Task: estimate the GGA-PBEsol result for AlInB4N6 [No. 8] (remark: doubtful: it includes the strain energy of another functional's geometry).
Answer: mixing energy relative to AlB2N3 and InB2N3 in the Cm structure 20.72 meV atom⁻¹